First-principles data

Compound; Space group; System; Functional; Result; measured
SrFeRhAs2; C2; -; r2SCAN; "volumetric mass density 6.908 g/cm³; mean nearest-neighbour distance 2.501 angstrom; a-axis length 5.640 angstrom; b-axis length 16.94 angstrom; unit-cell parameter c 6.606 angstrom; β angle of the conventional unit cell 115.1 deg"; -
tetragonal Cs4TaSb3N8; P-4, tetragonal; -; r2SCAN; "volumetric mass density 5.940 g/cm³; mean nearest-neighbour distance 2.261 angstrom; a-axis length 6.240 angstrom; unit-cell parameter c 8.543 angstrom; ⟨dNN⟩ (Sb site, 4-fold coordination) 1.984 angstrom"; -
monoclinic Ag-Pd-Cu compound Ag4PdCu3; C2/m, monoclinic; -; r2SCAN; "volumetric mass density 10.11 g/cm³; mean nearest-neighbour distance 2.741 angstrom; a-axis length 9.440 angstrom; b-axis length 5.577 angstrom; unit-cell parameter c 5.519 angstrom; β angle of the conventional unit cell 124.5 deg"; -
rocksalt RbF; Fm-3m, cubic; uniaxial strain ε = +1% along [001]; PBEsol; "volumetric mass density 3.906 g/cm³; mean nearest-neighbour distance 2.800 angstrom; shortest bond length from Rb to its first coordination sphere 2.800 angstrom; distance from Rb to its farthest first-shell neighbor 2.833 angstrom; average strain perpendicular to the loading direction -0.173 %"; unstrained RbF (rock-salt, Fm-3m): density 3.74 g/cm³